First-principles data

vdW-DF-cx gives CrCuTe2 [No. 164] a V/N of 20.8 Å³ per atom.

LAK gives ordered W0.75Mo0.25Ge0.25Si1.75 [No. 6] (-3% biaxial strain in the (010) plane) an average DOS within approximately ±0.4 eV of the Fermi level of 0.090 states/eV per atom.

PBEsol predicts that ordered Cs0.5K0.5GeBr3 [No. 6] (on the lattice of CsRbGe2Br6) has an electron effective mass of 0.55 m_0.

PBE predicts that NbNi6V [No. 12] (+2% uniaxial strain along [001], other dimensions held) has an average DOS within approximately ±0.2 eV of the Fermi level of 0.545 states/eV per atom.

PBE gives ordered In0.5Ga0.5P0.5As0.5 [No. 160] (+1% biaxial strain in the (0001) plane) a calculated band gap of 0.15 eV.

CHGNet 0.3.0 (machine-learned potential) gives O6Si2Ti [No. 21] (-2% biaxial strain in the (001) plane) a V/N of 15.8 Å³ per atom.

PBEsol gives Cu3InO2 [No. 166] (at 7.5 GPa) an a of 5.476 Å, a unit-cell parameter c of 9.642 Å, a theoretical density of 6.713 g/cm3 and a mean nearest-neighbor separation of 1.904 Å.

rev-vdW-DF2 gives InBN2 [P-6m2] a heat of formation of 1.10 eV/atom.

PBEsol predicts that Al3AsSb2 [No. 119] has a heat of formation of -0.20 eV/atom.

r2SCAN predicts that cubic rubidium trifluorozincate (+2% biaxial strain in the (110) plane) has an electron effective mass of 0.44 m_0.

PBE gives filled skutterudite Fe4LaP12 (-2.4% uniaxial strain along [111]) an average DOS within approximately ±0.4 eV of the Fermi level of 0.303 states/eV per atom, a strain energy per atom of 7.298 meV per atom and an applied uniaxial stress (σ > 0 for tension) of -6.867 GPa.

As measured, unstrained CuSe2Y (trigonal, P-3) has a density of 5.57 g/cm³ (X-ray). PBEsol gives CuSe2Y [No. 14] (-1.5% biaxial strain in the (100) plane) an a of 6.572 Å, a b-axis lattice constant of 7.117 Å, a unit-cell parameter c of 6.872 Å, a theoretical density of 6.448 g/cm3, a mean nearest-neighbor separation of 2.507 Å and a shortest Se–neighbor distance in the first coordination shell of 2.401 Å.